Simulation summary

SevenNet-0 (machine-learned potential) gives LiLaTiNbO6 (space group F-43m) (remark: without LO-TO splitting) an ω_max(Γ) of 765 cm⁻¹.

optB88-vdW predicts that orthorhombic MoTi (space group No. 65) (-2.4% uniaxial strain along [010]) (remark: without LO-TO splitting) has an ω_max(Γ) of 230 cm⁻¹.